compound; space group; case; method; remark; computed band gap Eg [eV]; experiment
HfO2; Pbcn; -1.5% uniaxial strain along [001]; GLLB-SC; -; 7.95; unstrained HfO2 (phase not stated): band gap 5.65 eV (300 K)
WBi₂O₆; Aea2, #41; under biaxial strain of +1% in the (100) plane; HSE06; -; 3.65; -
Ta₂MgS₄; Imm2, #44; pressure: 4 GPa; PBEsol; doubtful: the gap is so narrow that the bands may be crossed or inverted; 0.13; -
NiMnCu₄Ge₂S₈; Amm2, #38; -; r2SCAN; -; 0.00; -
beta-cristobalite SiO2; I-42d; -; HSE06; -; 7.59; SiO2 (quartz, P3121): band gap 9.0 eV (approximate)
CuNiRu; Imm2, #44; -; rev-vdW-DF2; -; 0.00; -
RuHf₃Ba₄O₁₂; P4/mmm, #123; -; PBEsol; -; 0.00; -
InHg₂CuS₄; Pmn2₁, #31; -; HSE06; -; 0.78; -
VSb₃S₈; R3̄m, #166; using the VSb₃Se₈ cell parameters; HSE06+D3(BJ); -; 0.00; -
Y₅As₄Te; Immm, #71; using the Sc₅As₄Te cell parameters; BEEF-vdW; -; 0.00; -
Tl₃AgNa₂S₆; C2/m, #12; under biaxial strain of +1.5% in the (001) plane; sX-LDA; -; 0.75; -
Co₂IrGeSi₂; Amm2, #38; -; HSE06; doubtful: it relaxed to a cell whose proportions differ from the given one's by over 8%; 0.00; -